DFT results

Calculations on GaNbTiC (P$\bar{6}$m2) with PET-OMat-S (machine-learned potential) yield a bulk modulus of 151 GPa. Calculations on SnZnAuZr (Pmmm) with GGA-PBEsol yield a bulk modulus of 121 GPa. With GGA-PBEsol, we obtain for FeCaO$_4$ (I4$_1$/a) a bulk modulus of 86 GPa. Calculations on Mg$_3$ZnSeTeS$_2$ (Pmm2) with GGA-PBEsol yield a bulk modulus of 52 GPa. With GGA-PBEsol, we obtain for PbSn$_2$Pt$_3$ (R32) a bulk modulus of 134 GPa. With LDA, we obtain for Pb3GeSn2 (P3m1) a bulk modulus of 41 GPa. With GGA-PBEsol, we obtain for AgSc$_5$Se$_8$ (F$\bar{4}$3m) a bulk modulus of 66 GPa. Calculations on SrLiNaSiO$_4$ (I$\bar{4}$) with HISS yield a bulk modulus of 94 GPa. With PET-OMAD-S (machine-learned potential), we obtain for AlGaSc$_2$N$_4$ (P3m1) a bulk modulus of 159 GPa. With MACE-MPA-0 (machine-learned potential), we obtain for Cd3Zn3O2Te4 (Cm) a bulk modulus of 31 GPa. With GGA-PBEsol, we obtain for CrCoSe2 (P-31m) (remark: doubtful) a bulk modulus of 97 GPa. Calculations on Ir$_2$Zr$_2$La (I4/mmm) with HSE yield a bulk modulus of 134 GPa. Calculations on BiSrKBr$_6$ (P312) with PET-OMAD-S (machine-learned potential) yield a bulk modulus of 11 GPa. With PET-OMat-S (machine-learned potential), we obtain for Cu$_2$MgSrAs$_2$ (P$\bar{3}$m1) a bulk modulus of 65 GPa. With SevenNet-0 (machine-learned potential), we obtain for cubic K<sub>2</sub>O<sub>6</sub>RuTa (Fm-3m) (remark: not the ground state) a bulk modulus of 175 GPa. With LDA, we obtain for CuAl2AsS2 (I-4m2) a bulk modulus of 88 GPa.